DFT results

## α-cristobalite SiO2(101) with 4.9 single silanols per nm², surface O atom (bonded to Si, and to Zn of the adsorbate; 0.3 Å below the adsorbate-free surface's top heavy atom) beside the adsorbed product of the step O-SiMe3* + ZnEt2 → O-ZnEt* + SiMe3Et (earlier: SiMe3(NMe2) binds at O-H and loses NMe2 as HNMe2), coverage 0.61 per nm²
PBEsol ΔSCF on r2SCAN+rVV10 geometries results
remark: its lab check passed, but had no case like this; the product may have lower forms
core-level O 1s binding energy (from the vacuum level of the adsorbate-free surface, calibrated to one measured line): 536.41 eV
core-level O 1s binding-energy shift (relative to the substrate's own line): -1.53 eV